Computed values

* HfO$_2$(001) (monoclinic, aminated, 3.8 bridging NH$_2$ + 3.8 bridging OH per nm²), surface Hf atom (bonded to 5 O and N, and to O of the adsorbate; 1.3 Å below the adsorbate-free surface's top heavy atom) beside intact adsorbed RuO4, at a coverage of 0.95/nm²: PBEsol ΔSCF on r2SCAN+rVV10 geometries (remark: its lab check passed, but had no case like this; the surface is metastable, as it has a lower form; its calibration, in a metal, may not carry over; less sure for a transition metal in a compound) Hf 4f7/2 binding energy (referenced to the vacuum level of the adsorbate-free surface, calibrated to one measured line) 20.25 eV